- Mo(CH₂CHCHCH₂)₃(ads) on H-precovered Mo(110) with an H areal density of 11.4 × 10^14 cm⁻², surface cell area 1.75 nm²: rev-vdW-DF2 (remark: this method missed its lab check on clean surfaces; an adsorbed state may be short-lived) shift in adsorption energy vs. the clean surface (positive if weaker) 3.46 eV
- atomic H adsorbed on Ir(111) precovered with 1.9 (Cp) per nm², 1.61 nm² cell: optB88-vdW//rev-vdW-DF2 (remark: the same calculation in rev-vdW-DF2 missed its lab check on clean surfaces; the layer has a lower arrangement that the search missed; the clean surface's cell may differ in width) shift in adsorption energy vs. the clean surface (positive if weaker) -0.02 eV
- CH₃CHI on Ru(0001) precovered with 1.3 ethylbenzene molecules per nm², 1.59 nm² cell, PhEt: ethylbenzene: optB88-vdW//rev-vdW-DF2 (remark: the same calculation in rev-vdW-DF2 missed its lab check on clean surfaces; an adsorbed state may be short-lived; the clean surface's cell may differ in width) shift in adsorption energy vs. the clean surface (positive if weaker) -0.08 eV